According to r2SCAN on HSE06 geometries, N on O's site next to interstitial H in monoclinic HfO2 (P21/c) (charge +1, spin 1/2, on the O site with 3 Hf at a mean 2.08 Å, about C1 symmetry, nucleus: O with 4 Hf at 2.15 to 2.29 Å, 2.57 Å from the atom with the most spin) (remark: this charge is never the stable one) has a ¹⁷O quadrupole coupling constant of -0.56 MHz and a ∫(ρ↑ − ρ↓) dV over the atom's Voronoi cell of 0.039 electrons.

At the r2SCAN on HSE06 geometries level, the C_O–C_O pair in beta-gallium(III) oxide (charge -1, spin 1/2, on the O site with 3 Ga at a mean 1.87 Å and the O site with 3 Ga at a mean 1.87 Å, about C2h symmetry, nucleus: O with 3 Ga at 1.85 to 1.94 Å, 3.39 Å from the atom with the most spin, mean of 4 alike) shows a ¹⁷O quadrupole coupling constant of 5.14 MHz and a ∫(ρ↑ − ρ↓) dV over the atom's Voronoi cell of 0.008 electrons.

At the r2SCAN on HSE06 geometries level, the P_Si–Hᵢ pair in quartz (silicon dioxide) (P3₂21) (charge +1, spin 1/2, about C1 symmetry, nucleus: O with 1 P at 1.55 Å and 1 Si at 1.68 Å, 1.55 Å from the atom with the most spin) (remark: this charge is never the stable one) shows a ¹⁷O quadrupole coupling constant of -6.38 MHz and a ∫(ρ↑ − ρ↓) dV over the atom's Voronoi cell of 0.104 electrons.

At the HSE06 hybrid DFT level, the point defect C_O in B4 zinc(II) oxide (charge 0, spin 1, about C1 symmetry, nucleus: O with 4 Zn at 1.97 to 2.00 Å, 3.18 Å from the atom with the most spin, mean of 2 alike) (remark: the sign means little, as η is near 1) shows a ¹⁷O quadrupole coupling constant of 0.41 MHz and a quadrupolar asymmetry parameter ηQ of 0.93.

At the r2SCAN on HSE06 geometries level, the point defect Ni_In in bixbyite indium(III) oxide (Ia3̄) (charge 0, spin 1/2, on the In site with 6 O at a mean 2.18 Å, about Ci symmetry, nucleus: O with 3 In at 2.11 to 2.17 Å and 1 Ni at 2.18 Å, 2.18 Å from the atom with the most spin, mean of 2 alike) shows a ¹⁷O quadrupole coupling constant of 1.29 MHz and a ∫(ρ↑ − ρ↓) dV over the atom's Voronoi cell of 0.087 electrons.

According to DD-PBE0 on HSE06 geometries, the point defect V_Y in cubic yttria (Ia3̄) (charge +2, spin 3/2, on the Y site with 6 O at a mean 2.28 Å, about C2 symmetry, nucleus: O with 1 O at 1.32 Å and 2 Y at 2.57 to 2.62 Å, 3.67 Å from the atom with the most spin, mean of 2 alike) (remark: the state is in doubt; the ground state is unsure; the sign means little, as η is near 1) has a ¹⁷O quadrupole coupling constant of 15.1 MHz.

At the r2SCAN on HSE06 geometries level, C on Al's site in alpha-Al2O3 (R-3c) (charge +3, spin 1, about C1 symmetry, nucleus: O with 4 Al at 1.88 to 2.05 Å, 2.41 Å from the atom with the most spin) shows a ¹⁷O quadrupole coupling constant of -1.93 MHz and a ∫(ρ↑ − ρ↓) dV over the atom's Voronoi cell of 0.217 electrons.

According to r2SCAN on HSE06 geometries, B on Ge's site in alpha-quartz GeO2 (P3121) (charge +1, spin 1, about C1 symmetry, nucleus: O with 1 B at 1.48 Å and 1 Ge at 1.83 Å, 2.4 Å from the atom with the most spin) (remark: a lower, rearranged state exists) has a ¹⁷O quadrupole coupling constant of 7.80 MHz and a ∫(ρ↑ − ρ↓) dV over the atom's Voronoi cell of 0.508 electrons.